Computed values

| Crystal | Space group | Case | Method | Remark | Result |
|---|---|---|---|---|---|
| Ni<sub>4</sub>YBa<sub>2</sub>O<sub>8</sub> | Cmmm | - | r²SCAN | - | near-Fermi-level density of states (DOS, window half-width ≈ 0.4 eV) 0.294 states/eV per atom; spin polarization near E<sub>F</sub> -29.69 %; largest single-site spin moment (m<sub>max</sub>) 1.280 μB |
| In6Sb5N | P31m | - | SCAN | - | near-Fermi-level density of states (DOS, window half-width ≈ 0.4 eV) 0.086 states/eV per atom |
| Co4NiGe10 | I4/mmm | - | r²SCAN | - | near-Fermi-level density of states (DOS, window half-width ≈ 0.4 eV) 0.355 states/eV per atom |
| Pt<sub>2</sub>La<sub>3</sub> | R-3 | - | WC | - | near-Fermi-level density of states (DOS, window half-width ≈ 0.4 eV) 0.987 states/eV per atom |
| Zr<sub>2</sub>TiGe | R-3m | - | revPBE | not the ground state | near-Fermi-level density of states (DOS, window half-width ≈ 0.4 eV) 1.113 states/eV per atom; largest single-site spin moment (m<sub>max</sub>) 0.755 μB |
| Mo<sub>2</sub>ZrHfN<sub>4</sub> | Cm | - | PBE | - | near-Fermi-level density of states (DOS, window half-width ≈ 0.4 eV) 0.237 states/eV per atom |
| orthorhombic dinickel germanide | - | - | PBE | - | near-Fermi-level density of states (DOS, window half-width ≈ 0.4 eV) 0.467 states/eV per atom |
| Ti<sub>2</sub>VHfO<sub>8</sub> | Cmmm | in the HfNbTi<sub>2</sub>O<sub>8</sub> lattice | PBEsol | doubtful | near-Fermi-level density of states (DOS, window half-width ≈ 0.4 eV) 0.280 states/eV per atom; spin polarization near E<sub>F</sub> 93.84 % |
| Al<sub>7</sub>Pt<sub>2</sub>Nb<sub>3</sub> | Fmmm | - | LDA (VWN) | - | near-Fermi-level density of states (DOS, window half-width ≈ 0.4 eV) 0.703 states/eV per atom |
| Al<sub>2</sub>Ni<sub>7</sub>Ge<sub>2</sub> | P-6m2 | - | AM05 | - | near-Fermi-level density of states (DOS, window half-width ≈ 0.4 eV) 0.513 states/eV per atom |
| niobium dioxide | C2/m | ε<sub>biax</sub> = +2.4% in the (100) plane | WC | - | near-Fermi-level density of states (DOS, window half-width ≈ 0.4 eV) 0.303 states/eV per atom |
| dicobalt silicide | Pnma | ferromagnetic | WC | - | near-Fermi-level density of states (DOS, window half-width ≈ 0.4 eV) 0.997 states/eV per atom; spin polarization near E<sub>F</sub> -6.20 %; largest single-site spin moment (m<sub>max</sub>) 0.349 μB |
| chromium ditelluride | Pa-3 | - | LDA | - | near-Fermi-level density of states (DOS, window half-width ≈ 0.4 eV) 0.629 states/eV per atom; largest single-site spin moment (m<sub>max</sub>) 2.491 μB |
| Ti<sub>8</sub>CN<sub>3</sub> | C222 | - | r²SCAN | - | near-Fermi-level density of states (DOS, window half-width ≈ 0.4 eV) 0.472 states/eV per atom |
| V2MoS6 | P42/mnm | at 15 GPa | r2SCAN+rVV10 | - | near-Fermi-level density of states (DOS, window half-width ≈ 0.4 eV) 0.595 states/eV per atom |
| W3MoGeSi7 | Amm2 | - | revTPSS | - | near-Fermi-level density of states (DOS, window half-width ≈ 0.4 eV) 0.131 states/eV per atom |